Computed values

ωB97M(2)//PBE0-D3(BJ) predicts that the gas-phase reaction Sn(OEt)4 → SnH(OEt)3 + MeCHO (remark: not checked against measurements) has a Δ‡H at 298 K (one step) of 193.7 kJ/mol.
PW6B95-D3(BJ)//ωB97X-D3(BJ) gives the gas-phase reaction Hf(MeCp)2(CH3)2 + HOSiH2OSiH2OH → Hf(OSiH2OSiH2OH)(MeCp)(CH3)2 + MeCpH (second reactant: a molecular model of a pair of neighbouring silanols; surface modeled: silica; MeCpH: 1-methylcyclopentadiene) (remark: not checked against measurements; a proton relay through the neighboring OH wasn't searched, and can be far lower; another of the model's groups binds in the highest saddle, which may lie too low; part of the path wasn't followed, so the barrier may be higher) an enthalpy of activation at 298 K (singlet pathway, from separated reactants) of 49.2 kJ/mol.
ωB97M(2)//PBE0-D3(BJ) gives the gas-phase reaction TiI4 + SiH4 → TiHI3 + SiH3I (remark: not checked against measurements; the saddle lies below the separated products) an apparent enthalpy barrier of the single step at 298 K, relative to infinitely separated reactants of 121.3 kJ/mol.
ωB97M(2)//PBE0-D3(BJ) predicts that the gas-phase reaction B(vinyl)3 → BH(vinyl)2 + C2H2 (remark: not checked against measurements) has a Δ‡H at 298 K (one step) of 207.1 kJ/mol.
ωB97M(2)//PBE0-D3(BJ) predicts that the gas-phase reaction Bi(NEt2)3 → BiH(NEt2)2 + EtN=CHMe (remark: not checked against measurements) has a Δ‡H at 298 K (one step) of 217.5 kJ/mol.
CCSD(T)//ωB97X-D3(BJ) predicts that the gas-phase abstraction reaction of SiCl4 with CH3 to give SiCl3 and CH3Cl (remark: the same calculation in ωB97M-V missed its lab check on activation energies) has an activation enthalpy at 298 K relative to the separated reactants on the doublet surface of 136.9 kJ/mol.
ωB97M(2)//PBE0-D3(BJ) predicts that the gas-phase reaction WCl6 + H2O → WCl5(OH) + HCl (remark: not checked against measurements; the barrier from the reactants' complex may be much higher) has an apparent enthalpy barrier of the single step at 298 K, relative to infinitely separated reactants of 86.7 kJ/mol.
optB88-vdW//PBE0-D3(BJ) gives the gas-phase reaction Al(CH3CH(CH2)CH3)2F → Al(CH3CH(CH2)CH3)(CH3)F + CH3CHCH2 (remark: the same calculation in ωB97M-V missed its lab check on main-group barriers) a one-step enthalpy of activation, 298 K of 128.5 kJ/mol.
r²SCAN-D4//ωB97X-D3(BJ) (ωB97X-V for some structures) predicts that the gas-phase oxidative addition MoCp(CO)(NO) + CH3CH2I → Mo(C2H5)CpI(CO)(NO) (remark: the same calculation in ωB97M-V missed its lab check on activation energies; backside and radical paths weren't searched) has an enthalpy of activation at 298 K (singlet pathway, from separated reactants) of -16.6 kJ/mol.
r²SCAN-D4//PBE0-D3(BJ) gives the gas-phase reaction SeH(NCO) → Se + HNCO (remark: not checked against measurements; the products need a change of spin) a Δ‡H at 298 K (one step) of 166.9 kJ/mol.
PW6B95-D3(BJ)//ωB97X-D3(BJ) predicts that the gas-phase reaction HfI4 + Si(OH)(OSiH3)3 → Hf(OSi(OSiH3)3)I3 + HI (second reactant: a molecular model of a lone silanol; surface modeled: silica) (remark: not checked against measurements; another of the model's groups binds in the highest saddle, which may lie too low) has an enthalpy of activation at 298 K (singlet pathway, from separated reactants) of -30.9 kJ/mol.
ωB97M(2)//PBE0-D3(BJ) predicts that the gas-phase reaction TaF4(OEt) → TaHF4 + MeCHO (remark: not checked against measurements; the saddle lies below the separated products) has a Δ‡H at 298 K (one step) of 185.4 kJ/mol.
PBE0-D3(BJ)//ωB97X-D3(BJ) gives the gas-phase abstraction reaction of SiH2Cl2 with CH3 to give SiH2Cl and CH3Cl (remark: the same calculation in ωB97M-V missed its lab check on activation energies) an activation enthalpy at 298 K relative to the separated reactants on the doublet surface of 118.2 kJ/mol.
ωB97M-V//ωB97X-D3(BJ) predicts that the gas-phase reaction Hf(CH3O)3Cp + B(OH)(OSiH3)2 → Hf(OB(OSiH3)2)(CH3O)3 + CpH (second reactant: a molecular model of boron's hydroxyl; surface modeled: silica) (remark: not checked against measurements; another of the model's groups binds in the highest saddle, which may lie too low; part of the path wasn't followed, so the barrier may be higher) has an enthalpy of activation at 298 K (singlet pathway, from separated reactants) of 45.5 kJ/mol.
PBE0-D3(BJ) predicts that the gas-phase reaction Te(OMe)2 + H2O → Te(OH)(OMe) + MeOH (remark: not checked against measurements; the barrier from the reactants' complex may be much higher) has an apparent enthalpy barrier of the single step at 298 K, relative to infinitely separated reactants of 42.1 kJ/mol and an entropy of activation at 298 K and 1 bar (elementary step, from separated reactants) of -158 J/(mol K).
ωB97M-V//ωB97X-D3(BJ) predicts that the gas-phase reaction Al(CH3)3 + SiCl(OSiH3)3 → Al(CH3)2Cl + Si(CH3)(OSiH3)3 (second reactant: a molecular model of a chloride; surface modeled: silica) (remark: not checked against measurements) has an enthalpy of activation at 298 K (singlet pathway, from separated reactants) of 64.8 kJ/mol.
r²SCAN-D4//ωB97X-D3(BJ) predicts that the reaction of RhCl(PF3)2 with HCOOH to form Rh(HCOO)(PF3)2 and HCl in the gas phase (remark: the same calculation in ωB97M-V missed its lab check on activation energies; the saddle lies below the separated products) has an enthalpy of activation at 298 K (singlet pathway, from separated reactants) of -44.2 kJ/mol.
CCSD(T)//PBE0-D3(BJ) predicts that the gas-phase reaction Zn(OiPr)2 + HF → ZnF(OiPr) + iPrOH (remark: not checked against measurements; the saddle lies below the separated products; the reactants first form a complex; the barrier from the reactants' complex may be much higher) has an apparent enthalpy barrier of the single step at 298 K, relative to infinitely separated reactants of -50.1 kJ/mol.
CCSD(T)//ωB97X-D3(BJ) gives the gas-phase abstraction ZrCl4 + CH3 → ZrCl3 + CH3Cl (remark: the same calculation in ωB97M-V missed its lab check on activation energies; the saddle lies below the separated products; its basis overbinds saddles with such heavy atoms, so the barrier is probably too low) an activation enthalpy at 298 K relative to the separated reactants on the doublet surface of 99.4 kJ/mol.
CCSD(T)//ωB97X-D3(BJ) predicts that the reaction of MoCl4 with HI to form MoCl3I and HCl in the gas phase (remark: the same calculation in ωB97M-V missed its lab check on activation energies; its basis overbinds saddles with such heavy atoms, so the barrier is probably too low) has an enthalpic barrier at 298 K from infinitely separated reactants along the triplet reaction path of 46.1 kJ/mol.
ωB97M-V//PBE0-D3(BJ) gives the gas-phase reaction TiCp2Cl2 + HF → TiCpFCl2 + CpH (remark: not checked against measurements; the barrier from the reactants' complex may be much higher) an apparent enthalpy barrier of the single step at 298 K, relative to infinitely separated reactants of 132.1 kJ/mol, an apparent Gibbs free energy barrier of the single step at 298 K and 1 bar, relative to infinitely separated reactants of 173 kJ/mol, an apparent Gibbs free energy barrier of the single step at 500 K and 1 bar, relative to infinitely separated reactants of 203 kJ/mol and an apparent Gibbs free energy barrier of the single step at 700 K and 1 bar, relative to infinitely separated reactants of 232 kJ/mol.
ωB97M-V//ωB97X-D3(BJ) gives the gas-phase oxidative addition Ir(MeCp) + CH3OH → IrH(CH3O)(MeCp) (remark: this method missed its lab check on activation energies; strong spin-orbit coupling is left out) an enthalpy of activation at 298 K (singlet pathway, from separated reactants) of -61.3 kJ/mol.
r²SCAN-D4//PBE0-D3(BJ) gives the gas-phase reaction Ni(EtCp)2 + H2 → Ni(EtCp)H + EtCpH (remark: not checked against measurements; the saddle lies below the separated products; oxidative addition wasn't searched) an apparent enthalpy barrier of the single step at 298 K, relative to infinitely separated reactants of 134.2 kJ/mol.
PBE0-D3(BJ) predicts that the gas-phase reaction Te(NMe2)2 + NH3 → Te(NH2)(NMe2) + HNMe2 (remark: not checked against measurements; the barrier from the reactants' complex may be much higher) has an apparent enthalpy barrier of the single step at 298 K, relative to infinitely separated reactants of 61.8 kJ/mol and an entropy of activation at 298 K and 1 bar (elementary step, from separated reactants) of -154 J/(mol K).